Calculated properties

PBEsol on HSE06 geometries run on zinc-blende carborundum, Pt_Si, 3C polytype, charge 0, spin 1, about Cs symmetry, nucleus: Pt with 4 C at 2.04 to 2.05 Å, part of the defect and with the most spin (remark: the ground state is unsure) finished: N↑ − N↓ in the atom's Voronoi cell = 0.418 electrons
r2SCAN ΔSCF on r2SCAN+rVV10 geometries run on clean monoclinic HfO2(001) slab, F atom (bonded to B) of intact adsorbed BF3, surface concentration Γ = 0.95 nm⁻² (remark: its lab check passed, but had no case like this; the surface is metastable, as it has a lower form; partly dissociated, with a bond stretched by over 18%; at best metastable, as a reacted form is lower; a bond of the surface opens) finished: F 1s BE (vs. E_vac of the adsorbate-free surface, one-point calibration to experiment) = 692.05 eV
r2SCAN meta-GGA run on zinc-blende InP (F-43m), Be on In's site next to P on In's site, charge 0, Cs symmetry, local vibrational mode: the 9th highest of 13 found about its light atoms, in a phonon gap (remark: its lab check passed, but had no case like this; further local modes may be missing) finished: vibrational frequency in the harmonic approximation = 249 cm⁻¹
r2SCAN+rVV10 run on clean α-Al2O3(0001) surface, ligand transfer O* + COF2 → O-COF* + F*, which hands F to a top Al atom (originally bonded to 3 O), lateral cell area of 1.37 nm² (remark: the saddle covers only a later part of the step) finished: ZPVE correction to the activation barrier from the adsorbed state = -0.02 eV, difference in zero-point vibrational energy between the transition state and the separated reactants = 0.03 eV
GGA-PBEsol run on noncentrosymmetric orthorhombic Pca2₁ polymorph of ZrO2, on a (101) polar-phase template at +2% epitaxial strain, each phase in its own minimum-energy orientation (remark: not checked against measurements) finished: energy difference from the polar Pca2_1 film, E − E_film(Pca2_1) = 0.0 meV per formula unit
r2SCAN meta-GGA run on GaAs (gallium monoarsenide), O_As–Si_As, charge 0, Cs symmetry, local vibrational mode: the 2nd highest of 6 finished: vibrational frequency in the harmonic approximation = 402 cm⁻¹, harmonic vibrational frequency (64-site supercell, single k-point) = 397 cm⁻¹, harmonic LVM frequency ω with ³⁰Si instead of ²⁸Si as the defect Si atom = 391 cm⁻¹
LAK on r2SCAN geometries run on amorphous In-Ga-O with In:Ga = 1:5, O atom (neighbours Ga at 1.84 Å (which has 4 O), Ga at 1.84 Å (4 O), Ga at 1.96 Å (5 O); 2.37 Å from the defect) at an O vacancy (charge +2; the missing O was bonded to 3 Ga; nearest metals Ga at 2.1 Å, Ga at 2.3 Å, Ga at 2.7 Å, Ga at 2.7 Å and Ga at 3.8 Å) (remark: such values missed their lab check; a learned potential made the glass) finished: oxygen-17 quadrupolar coupling C_Q = 4.35 MHz, electric field gradient asymmetry parameter = 0.43
transition-state theory on RPBE//r2SCAN+rVV10 run on Si(100)-2×1 slab with the dangling bond of every dimer atom saturated by one H, reaction Si-H* + SiH3(NSi2H6) → Si-NSi2H6* + SiH4 (ligand's swap with surface hydrogen), periodic cell with a 1.18 nm² cross section (remark: not checked against measurements) finished: log10 of the gas-surface reaction rate per available site (s⁻¹) at a reactant partial pressure of 1 Torr and 100 °C = -35.7, log10 of the gas-surface reaction rate per available site (s⁻¹) at a reactant partial pressure of 1 Torr and 200 °C = -28.3, log10 of the gas-surface reaction rate per available site (s⁻¹) at a reactant partial pressure of 1 Torr and 300 °C = -23.6, log10 of the gas-surface reaction rate per available site (s⁻¹) at a reactant partial pressure of 1 Torr and 400 °C = -20.2